Simulation summary

A dilute solid solution of silver in monoclinic C5 Nb2 Ta4 (C2/m) was studied in DFT (r2SCAN), where its heat of solution of Ag equals 3.39 eV, its heat of solution of Ag at saturation equals 3.39 eV and its change of volume by one atom of Ag equals 4.9 Å³.